First-principles data

Within PBEsol on HSE06 geometries, an In–F defect pair (In_Ga–Fᵢ) in gallium nitride (GaN) (charge 0, spin 1/2, about C1 symmetry, nucleus: Ga with 4 N at 1.91 to 1.94 Å, 1.91 Å from the atom with the most spin) (remark: this charge is never the stable one) is found to have a ⁶⁹Ga quadrupolar coupling constant CQ of 13.4 MHz and a spin density integrated over the atom's Voronoi cell of 0.003 electrons.
A C–Sn defect pair (C_O–Sn_Ga) in β-gallium(III) oxide [C2/m] (charge 0, spin 1/2, on the Ga site with 6 O at a mean 2.00 Å and the O site with 3 Ga at a mean 1.87 Å, about Cs symmetry, nucleus: Ga with 3 O at 1.86 to 1.89 Å and 1 C at 1.87 Å, 1.87 Å from the atom with the most spin, mean of 2 alike) was studied in r2SCAN on HSE06 geometries (remark: this charge is never the stable one), where its ⁶⁹Ga quadrupolar coupling constant CQ equals -38.5 MHz and its spin density integrated over the atom's Voronoi cell equals 0.007 electrons.